Simulation summary

At the r2SCAN+rVV10 level, K3At2Cl (space group P-3m1) shows a minimum K–Cl interatomic distance of 3.22 angstrom and a minimum K–At interatomic distance of 3.55 angstrom. According to hybrid DFT (HSE06), Sn3SeS2 (space group P-3m1) has a calculated Eg (with SOC) of 0.16 eV. At the DFT (r2SCAN) level, HfRh4Zn2Ge (space group P4/mmm) shows a Re(ε) at 633 nm of 11 and an imaginary part of the relative permittivity at 633 nm of 18. At the r2SCAN+rVV10 level, Tl2CaTa2O7 (space group C2/m) shows a minimum Ta–O interatomic distance of 1.88 angstrom, a minimum Tl–O interatomic distance of 2.61 angstrom and a minimum Ca–O interatomic distance of 2.67 angstrom. At the DFT (r2SCAN) level, Ca2Au2InAl3 (space group Cm) shows a Ca-3d N(EF) per eV per Ca atom of 0.33, an Au-5d N(EF) per eV per Au atom of 0.047, an In-5s N(EF) per eV per In atom of 0.030, an In-5p N(EF) per eV per In atom of 0.30 and an Al-3p N(EF) per eV per Al atom of 0.28. At the DFT (r2SCAN) level, Ti4WRh3 (space group P4/mmm) shows a modulus of rigidity (G) of 47.1 GPa, an elastic modulus of 131 GPa, a transverse contraction ratio of 0.39, a mass per unit volume of 9.45 g/cm3, a K of 202 GPa and an elastic anisotropy (universal index) of 3.6. According to DFT (r2SCAN), CoRu2Al3 (space group P4/mmm) (remark: metallic, and in good metals electrons carry most of the heat) has a Pugh ratio (K/G) of 1.70, a longitudinal sound velocity vL of 6.90 km/s, a shear wave velocity of 3.96 km/s, an average speed of sound of 4.40 km/s, a Debye temperature of 561 K and a minimum lattice thermal conductivity κ_min of 1.5 W/(m K). According to DFT (r2SCAN), CaAu2(SO4)4 (space group C2/m) has a Pugh ratio (K/G) of 1.57, a longitudinal sound velocity vL of 3.60 km/s, a shear wave velocity of 2.11 km/s, an average speed of sound of 2.34 km/s, a Debye temperature of 287 K and a minimum lattice thermal conductivity κ_min of 0.74 W/(m K).